Calculated properties

Formula  Symmetry  System  Functional  Remark  Formation energy per atom [eV atom⁻¹]
Y2ScNi9  R-3m  -  SevenNet-0 (machine-learned potential)  -  -0.41
tetragonal AgCu2AsSe4  P-42m, No. 111  -  DFT (PBEsol)  -  0.02
trigonal Sc3NiZn2  P-3m1, No. 164  -  DFT (PBEsol)  -  -0.40
monoclinic Cs2HgSe2  C2/m, No. 12  -  HSE06 hybrid DFT  -  -0.97
orthorhombic Ag3Co5  Pmm2, No. 25  -  DFT (PBEsol)  -  0.39
Sr8AuN4  R-3m  -  DFT-LDA  doubtful: it includes the strain energy of another functional's geometry  -0.94
orthorhombic Hf3Fe  Cmcm, No. 63  -  MS0  -  -0.11
Cs2HfClBr5  I4mm  -  PET-OMat-S (machine-learned potential)  -  -1.91
hexagonal HfFeGe  P63/mmc, No. 194  -  MACE-MPA-0 (machine-learned potential)  -  -0.40
KMnBr6  R-3  -  PET-OMat-S (machine-learned potential)  -  -0.88
tetragonal BaZnGa2In  I-4m2, No. 119  -  HSE06 hybrid DFT  doubtful: it includes the strain energy of another functional's geometry  -0.42
orthorhombic HfGeW2Si2  Amm2, No. 38  -  TM  doubtful: it includes the strain energy of another functional's geometry  -0.07
monoclinic Sn7S2Se2Te3  C2/m, No. 12  -  DFT (PBEsol)  -  -0.37
tetragonal BaAg2GeSi  I4mm, No. 107  -  DFT-LDA  doubtful: it includes the strain energy of another functional's geometry  -0.35
triclinic Sb4O2S2TeSe  P-1, No. 2  P-1 order with 67% unlike pairs  rev-vdW-DF2  -  -0.66
triclinic ScTaO4  P1, No. 1  -  DFT (PBEsol)  -  -3.25